First-principles data

Within r2SCAN meta-GGA, Mg on Ga's site with added H near the interface of Al2O3 on GaN(0001) (Ga-face GaN(0001)/Al₂O₃, interface no. 1, 3.5 Å on the GaN side) (remark: one site in one model; its depth differs with its charge; this method missed its lab check) is found to have a O-H bond length (charge state 0) of 0.979 Å, a harmonic O-H stretch wavenumber (charge state 0) of 3400 cm-1, an anharmonic O-H stretch wavenumber (charge state 0) of 3132 cm-1, a harmonic O-D stretch wavenumber (charge state 0) of 2475 cm-1 and an anharmonic O-D stretch wavenumber (charge state 0) of 2333 cm-1.

C on O's site with added H near the interface of amorphous HfO2 on amorphous InGa3Zn2O8 (1.9 Å into the amorphous InGa3Zn2O8 from interface 1) was studied in r2SCAN meta-GGA (remark: one site in one model; the passivant doesn't stay bonded at the defect; this method missed its lab check), where its O-H bond length (charge state +7) equals 0.970 Å, its harmonic O-H stretch wavenumber (charge state +7) equals 3706 cm-1, its anharmonic O-H stretch wavenumber (charge state +7) equals 3536 cm-1, its harmonic O-D stretch wavenumber (charge state +7) equals 2698 cm-1 and its anharmonic O-D stretch wavenumber (charge state +7) equals 2607 cm-1.

near-interface Cu_Ga plus H in an a-SiO₂/a-InGaZnO₄ stack (z = 2.8 Å into amorphous InGaZnO₄, with z = 0 at interface 1) was studied in r2SCAN meta-GGA (remark: one site in one model; this method missed its lab check), where its O-H bond length (charge state 0) equals 0.988 Å, its harmonic O-H stretch wavenumber (charge state 0) equals 3260 cm-1, its anharmonic O-H stretch wavenumber (charge state 0) equals 2921 cm-1, its harmonic O-D stretch wavenumber (charge state 0) equals 2373 cm-1 and its anharmonic O-D stretch wavenumber (charge state 0) equals 2197 cm-1.

Within r2SCAN meta-GGA, complex of one oxygen vacancy and 2 hydrogen atoms near the a-HfO₂/a-Al₂O₃ interface (z = 0.1 Å into amorphous Al₂O₃, with z = 0 at interface 1) (remark: one site in one model; the passivant doesn't stay bonded at the defect; the defect moves or rebonds away from this site; its depth differs with its charge; this method missed its lab check) is found to have a O-H bond length (charge state +4) of 0.991 Å, a harmonic O-H stretch wavenumber (charge state +4) of 3215 cm-1, an anharmonic O-H stretch wavenumber (charge state +4) of 2891 cm-1, a harmonic O-D stretch wavenumber (charge state +4) of 2340 cm-1 and an anharmonic O-D stretch wavenumber (charge state +4) of 2171 cm-1.

Within r2SCAN meta-GGA, an O vacancy with added H near the interface of orthorhombic Hf₀.₅Zr₀.₅O₂(100) on amorphous SiO₂ (within orthorhombic-phase Hf₀.₅Zr₀.₅O₂ at a distance of 1.8 Å from interface 1) (remark: one site in one model; the passivant doesn't stay bonded at the defect; its depth differs with its charge; this method missed its lab check) is found to have a O-H bond length (charge state +3) of 0.975 Å, a harmonic O-H stretch wavenumber (charge state +3) of 3573 cm-1, an anharmonic O-H stretch wavenumber (charge state +3) of 3358 cm-1, a harmonic O-D stretch wavenumber (charge state +3) of 2601 cm-1 and an anharmonic O-D stretch wavenumber (charge state +3) of 2488 cm-1.

Within r2SCAN meta-GGA, near-interface Ge dangling bond (Ge_3 back-bonds) with added OH, GeO₂ on Ge(001) (1.5 Å from interface 2 on the Ge side) (remark: one site in one model; this method missed its lab check) is found to have a O-H bond length (charge state 0) of 0.986 Å, a harmonic O-H stretch wavenumber (charge state 0) of 3247 cm-1, an anharmonic O-H stretch wavenumber (charge state 0) of 2900 cm-1, a harmonic O-D stretch wavenumber (charge state 0) of 2364 cm-1 and an anharmonic O-D stretch wavenumber (charge state 0) of 2183 cm-1.